First-principles data

At the r2SCAN+rVV10 level, TaCl₅ on O-precovered Ru(0001) (quarter monolayer, hcp hollows, 2×2 periodicity) (molecular adsorption, coverage 0.99 nm⁻²) shows a shortest bond from adsorbate Cl to surface Ru of 2.48 Å, a shortest bond from adsorbate Ta to surface O of 2.01 Å and a largest change in Ta-Cl bond length on adsorption of 0.368 Å.
According to r2SCAN+rVV10, AlCl3 adsorbed on bare RuO2(110) (coverage 0.85 per nm², intact) (remark: the slab's magnetism is unchecked; the slab's magnetism is probably much exaggerated) has a shortest bond from adsorbate Cl to surface Ru of 2.38 Å, a shortest bond from adsorbate Al to surface O of 1.88 Å and a largest change in Al-Cl bond length on adsorption of 0.368 Å.